Crystal; Space group; Method; Result
Ti2O3 (titanium sesquioxide); Cc, monoclinic; r2SCAN+U; conduction-band effective mass 4.70 m0
Mg14HfBi; P-6m2, hexagonal; DFT-r2SCAN; "magnitude of C_Q(Bi) 86.2 MHz; maximum bismuth nuclear quadrupole resonance (NQR) frequency 14.4 MHz"
MnSn2 (manganese distannide); I4/mcm, tetragonal; DFT-r2SCAN; "Bader partial charge averaged over Mn sites 0.36 e; Bader partial charge averaged over Sn sites -0.18 e"
ScTiCu4ZnAl; P4/mmm, tetragonal; DFT-r2SCAN; average volume per atom 14 Å^3/atom
Ca2Cu3P4; Ibam, orthorhombic; DFT-r2SCAN; "shear elastic modulus 56.4 GPa; Young's modulus of elasticity 139 GPa; transverse contraction ratio 0.23; density 4.36 g/cm3; modulus of hydrostatic compression 86.1 GPa; universal anisotropy index (5G_V/G_R + K_V/K_R − 6) 0.27"
ZrGeTe; P4/nmm, tetragonal; DFT-r2SCAN; "per-atom electron population of the occupied Zr(4d) states 3.0; occupied Zr 4d band center relative to the Fermi level -2.62 eV; per-atom electron population of the occupied Ge(4s) states 1.4; occupied Ge 4s band center relative to the Fermi level -8.69 eV; per-atom electron population of the occupied Ge(4p) states 2.8; per-atom electron population of the occupied Te(5s) states 1.8"
InAlMoO6; P4_2nm, tetragonal; r2SCAN shifted to the HSE06 gap; "computed offset of the absorption onset above the band gap 0.65 eV; optical absorption edge at 10 μm⁻¹ (direct transitions only) 3.54 eV; α_dir(589 nm) 0.00 per μm; ideal solar cell efficiency η (thickness L = 0.5 μm, direct absorption) 2.8 %"
CaN2I2; C2/m, monoclinic; r2SCAN+rVV10; conduction-band effective mass 0.90 m0
B1 strontium monoselenide; -; r2SCAN+rVV10; "C11 111 GPa; C12 14.8 GPa; C44 22.9 GPa"
SrPd5Sn2; Immm, orthorhombic; DFT-r2SCAN; "Sr 4d projected DOS at the Fermi level (states/eV per Sr atom) 0.35; Pd 4d projected DOS at the Fermi level (states/eV per Pd atom) 0.31; Sn 5s projected DOS at the Fermi level (states/eV per Sn atom) 0.054; Sn 5p projected DOS at the Fermi level (states/eV per Sn atom) 0.64"
KAuH2Cl8; P-1, triclinic; r2SCAN+rVV10; "shortest H–Cl bond length 1.30 Å; smallest chlorine–chlorine separation d_min 2.04 Å; shortest Au–Cl bond length 2.30 Å; shortest K–Cl bond length 3.19 Å"
Mg4Rh2GaAl; P-6m2, hexagonal; DFT-r2SCAN; (ρλ)_max (worst transport axis) 15.5 ×10⁻¹⁶ Ω m²
Sc2Pd9Zn; P4/mmm; DFT-r2SCAN; "C11 199 GPa; C12 143 GPa; C13 143 GPa; C33 199 GPa; C44 83.3 GPa; C66 77.8 GPa"
LaScRhSi2; I-4m2, tetragonal; DFT-r2SCAN; "La 5d projected DOS at the Fermi level (states/eV per La atom) 0.52; La 4f projected DOS at the Fermi level (states/eV per La atom) 0.086; Sc 3d projected DOS at the Fermi level (states/eV per Sc atom) 0.69; Rh 4d projected DOS at the Fermi level (states/eV per Rh atom) 0.42; Si 3p projected DOS at the Fermi level (states/eV per Si atom) 0.35"
Nb7Te6; P-1; DFT-r2SCAN; "Nb 4d projected DOS at the Fermi level (states/eV per Nb atom) 0.64; Te 5s projected DOS at the Fermi level (states/eV per Te atom) 0.008; Te 5p projected DOS at the Fermi level (states/eV per Te atom) 0.15"
BaY2Si3O10; P2_1/m, monoclinic; DFT-r2SCAN; "shear elastic modulus 41.5 GPa; Young's modulus of elasticity 109 GPa; transverse contraction ratio 0.32; density 4.27 g/cm3; modulus of hydrostatic compression 97.4 GPa; universal anisotropy index (5G_V/G_R + K_V/K_R − 6) 1.9"
ordered In1.5Ga3.5Sn; P2/m, monoclinic; DFT-r2SCAN; N(E_F) including spin-orbit coupling 0.42 per eV per atom
La8Rh3IrAu4; R-3m, rhombohedral; DFT-r2SCAN; "ε_1 at 633 nm -8.5; imaginary relative permittivity (2nk) at 633 nm 20"
K2HgGeO4; I-4, tetragonal; DFT-r2SCAN; "shortest Ge–O bond length 1.77 Å; shortest Hg–O bond length 2.24 Å; shortest K–O bond length 2.58 Å"
MgVP2O7; P2_1/c, monoclinic; r2SCAN+U; "average atomic basin volume of magnesium from Bader analysis 5.1 Å³; average atomic basin volume of vanadium from Bader analysis 10.8 Å³; average atomic basin volume of phosphorus from Bader analysis 2.7 Å³; average atomic basin volume of oxygen from Bader analysis 14.6 Å³"
PdBr2 (palladium dibromide); C2/c, monoclinic; r2SCAN+rVV10; "EFG V_zz (Br) -41.6 ×10²¹ V/m²; Br quadrupolar asymmetry parameter η_Q 0.07; magnitude of C_Q(Br) 310 MHz; maximum bromine nuclear quadrupole resonance (NQR) frequency 155 MHz"
FeNiPt2; P4/mmm; DFT-r2SCAN; "absolute value of the spin moment μ_S at the Fe site (SOC included) 3.28 μ_B; absolute value of the spin moment μ_S at the Ni site (SOC included) 0.92 μ_B; absolute value of the spin moment μ_S at the Pt site (SOC included) 0.38 μ_B; total m_s (with SOC) 4.77 μB per formula unit"
Sc4ZrAl2; R-3m, rhombohedral; DFT-r2SCAN; "free-carrier plasma frequency 1.91 eV; root-mean-square Fermi velocity 1.80 ×10⁵ m/s; interconnect figure of merit ρλ 26.4 ×10⁻¹⁶ Ω m²; lowest free-carrier plasma energy 1.72 eV; ω_p,max 2.00 eV; resistivity–mean free path product along the best axis 23.3 ×10⁻¹⁶ Ω m²"
K3Sr2OsO6; C2/m, monoclinic; DFT-r2SCAN; net magnetic moment μ 0.0 μB per atom